DFT results

Task: estimate the ωB97M-V//ωB97X-D3(BJ) result for the gas-phase exchange reaction of (TMEDA)NiCl$_2$ with Si$_2$H$_6$ yielding (TMEDA)NiHCl and SiH$_3$SiH$_2$Cl (tmeda: tetramethylethylenediamine).
Answer: Eckart tunneling factor at the highest transition state (100 °C) 1, Eckart tunneling factor at the highest transition state (200 °C) 1, Eckart tunneling factor at the highest transition state (300 °C) 1 and Eckart tunneling factor at the highest transition state (400 °C) 1

Q: What does HSE06-D3//r2SCAN+rVV10 give for RuO$_4$ adsorbate on a substrate-free MoS$_2$ monolayer (coverage 0.72 per nm², intact) (remark: not checked against measurements)?
A: The adsorption energy (negative if bound) is -0.54 eV.

Q: What does RPBE//rev-vdW-DF2 give for the reaction SiI2CH3* → CH3* + SiI2* on Si-terminated TiSi(210) (axes b < c < a) (remark: not checked against measurements; a bond is so stretched that an adsorbate may be little more than its pieces)?
A: The reaction energy (each species adsorbed separately) is 0.85 eV.

Task: estimate the rev-vdW-DF2 result for triclinic CuP$_{10}$ in P-1, #2 (remark: not checked against measurements).
Answer: energy of formation (from solid Cu and black phosphorus) -0.1 eV/atom

Q: What does HSE06 hybrid DFT give for Pd atom adsorbed on the surface of a freestanding 1T-PtSe$_2$ monolayer?
A: The most stable charge with Fermi level in mid gap is 0.00 e, the highest stable charge is 1 e and the lowest stable charge is 0.00 e.

Q: What does transition-state theory on optB88-vdW//r2SCAN+rVV10 give for the reaction O-[C6H12BO2]* + MoCl5 → O-MoCl4* + [C6H12BO2]Cl at a full inhibitor layer of pinacolborane (bound by HBpin + H* → BC6H12O2* + H2; 2.8 per nm²) on amorphous SiO$_2$ surface with an OH density of 4.1 nm⁻² (1.45 nm² cell, gas at 10 Pa) (remark: not checked against measurements; one patch of a glass that a learned potential made; the reference layer relaxed to a lower form; the slab has a lower form; with estimated vibrations)?
A: The Arrhenius activation energy of the reaction from the adsorbed state (400 °C) is 2.05 eV, the log10 of the rate constant of the reaction from the adsorbed state in s⁻¹ (400 °C) is -3.2, the log10 of the reverse rate constant in s⁻¹ (400 °C) is 7.8 and the log10 of the reaction probability per collision (400 °C) is -14.4.

Task: estimate the optB88-vdW//r2SCAN+rVV10 result for the reaction O-H* + HfCp2Me2 → O-Hf(C5H5)Me2* + CpH (HfCp2Me2 = bis(cyclopentadienyl)dimethylhafnium) at a full inhibitor layer of aniline (bound by aniline + OH* → C6H6N* + H2O; 4.2 per nm²), less one molecule per cell, on amorphous HfO2 with 6.7 OH per nm² (1.19 nm² cell) (remark: not checked against measurements; a surface atom is drawn up, over an unknown barrier; one patch of a glass that a learned potential made).
Answer: reaction energy (from the separated reactants to the adsorbed products) 0.49 eV and reaction energy (from the separated reactants to the separated products) 0.51 eV

Task: estimate the HSE06 hybrid DFT result for an N dangling bond (backed by two Si) near the interface of nitrided SiO2 on Si0.75Ge0.25(110) strained to Si (0.3 Å into the amorphous SiO2 from interface 2, total charge 0, reaction: N-H → bare N + H in a nearby bond) (remark: one path at one site in one model; the atom ends bonded to another, not bare; the bonds that change differ from those named; not checked against measurements).
Answer: reverse barrier 2.46 eV and reaction energy (final less initial state) 0.73 eV

Q: What does harmonic transition-state theory on optB88-vdW//rev-vdW-DF2 give for dissociation of adsorbed CH$_3$CH$_2$CH$_3$ into CH$_3$CH$_2$CH$_2$* and H* on Si-terminated Mo$_3$Si(110) (remark: the same calculation in rev-vdW-DF2 missed its lab check on barriers; the barrier may be too low, as DFT didn't follow the whole path)?
A: The log10 of the forward rate constant in s⁻¹ (200 °C) is 0.3, the log10 of the forward rate constant in s⁻¹ (300 °C) is 2.2, the log10 of the forward rate constant in s⁻¹ (400 °C) is 3.6, the log10 of the backward rate constant in s⁻¹ (300 °C, per site at unit coverages) is 5.4 and the log10 of the reaction probability per collision from the gas (300 °C) is -9.5.

Task: estimate the binary-encounter-Bethe (BEB) theory on Hartree-Fock orbitals with an ωB97M-V threshold result for gaseous VCl3(NHMe) (name: trichloro(methylamido)vanadium) (remark: not checked against measurements; its ionization threshold is unsure; Hartree-Fock's electronic state may differ from DFT's).
Answer: total electron-impact ionization cross section at 10 eV 0.0664 Å², total electron-impact ionization cross section at 12 eV 0.279 Å², total electron-impact ionization cross section at 15 eV 2.17 Å², total electron-impact ionization cross section at 20 eV 5.96 Å², total electron-impact ionization cross section at 30 eV 11.3 Å² and total electron-impact ionization cross section at 50 eV 15.7 Å²

Q: What does ωB97M-V//ωB97X-D3(BJ) give for the gas-phase dissociative electron attachment e⁻ + TiCpMe2 → TiCpMe + CH3⁻ (remark: not checked against measurements)?
A: The thermochemical threshold energy at 0 K is 2.44 eV.

Task: estimate the ωB97M-V//ωB97X-D3(BJ) result for gaseous CHClCH (remark: not checked against measurements).
Answer: adiabatic electron affinity (the anion is in loosely held pieces) 3.21 eV

Q: What does optB88-vdW//PBE0-D3(BJ) give for the gas-phase reaction CH3C(NH)NH2 → CH2C(NH)NH2 + H (remark: not checked against measurements)?
A: The reaction enthalpy at 298 K is 388.5 kJ/mol.

Q: What does transition-state theory on HSE06-D3(BJ)//r2SCAN+rVV10 give for the etch step (*Si)SiF3 + HF(g) → *SiH + SiF4(g) (HF breaking the last Si-Si back bond) on Si(111) with a full layer of H, one on each top Si atom (1.15 nm² cell) (remark: r2SCAN+rVV10 missed its lab check on barriers)?
A: The log10 of the rate of crossing the barrier in s⁻¹ (from the gas at 1 Torr, per free site, 25 °C) is -20.4, the log10 of the rate of crossing the barrier in s⁻¹ (from the gas at 1 Torr, per free site, 250 °C) is -10.6, the log10 of the rate of crossing the barrier in s⁻¹ (from the gas at 1 Torr, per free site, 600 °C) is -5.3, the log10 of the rate constant of crossing the barrier in s⁻¹ (from the adsorbed state, 25 °C) is -14.0 and the log10 of the rate constant of crossing the barrier in s⁻¹ (from the adsorbed state, 250 °C) is -3.2.

Task: estimate the ωB97M-V/SMD//B3LYP-D4 result for the third activated complex formed as water breaks the Si–N bond of Si(NHSiH$_3$)$_3$-NH$_2$ (a cluster mimicking silicon nitride) with the help of NH$_3$ in an aqueous medium (3 further explicit waters, etchant at 1 mol/L, associative path; at this point: Si-N breaks).
Answer: Si-N Wiberg bond order (bond to the leaving group) 0.20, intrinsic atomic orbital charge on the central Si 1.73 e and intrinsic atomic orbital charge on the leaving N -0.80 e

Task: estimate the r2SCAN+rVV10 result for wurtzite-type AlN with magnesium substituted on 8.33% and titanium on 8.33% of the cation sites ((0001) film at +3% biaxial strain, one quasi-random Al40Mg4Ti4N48 cell) (remark: this method missed its lab check).
Answer: optical permittivity perpendicular to c 4.67 and optical permittivity along c 4.99